When Cl replacing S in Pb₃SSeTe (#12) (1 out of 6) is calculated with DFT (r2SCAN), the lattice constant a is 14.68 Å, the lattice constant b is 4.436 Å, the lattice constant c is 12.52 Å, the mean distance from the doped site to its 6 nearest neighbours is 3.191 Å and the change in volume per atom is 0.832 %.
When As replacing P (site 5 of 6) in GaAl₆NP₆ (#8) (1 out of 18) is calculated with DFT (r2SCAN), the lattice constant a is 16.27 Å, the lattice constant b is 3.770 Å, the lattice constant c is 9.225 Å, the mean distance from the doped site to its 4 nearest neighbours is 2.418 Å and the change in volume per atom is 0.526 %.
We ran r2SCAN+rVV10 on WMo3Se8 (Imm2) and found that its lattice constant a is 3.304 Å, its lattice constant b is 26.21 Å and its lattice constant c is 5.724 Å.
We ran DFT (r2SCAN) on Mg₂Ag₂In (#127) and found that its lattice constant a is 7.564 Å and its lattice constant c is 3.454 Å.